We ran GGA-PBE on trigonal ordered Mg<sub>0.5</sub>Cd<sub>0.5</sub>S [P3m1, trigonal] (cell parameters taken from MgCdSe<sub>2</sub>) and found that its calculated E<sub>gap</sub> is 1.4 eV.

We ran HSE06@PBE on cubic Na<sub>2</sub>Te [Fm-3m, cubic] (-1.6% strain applied along the [110] axis) and found that its calculated E<sub>gap</sub> is 2.8 eV.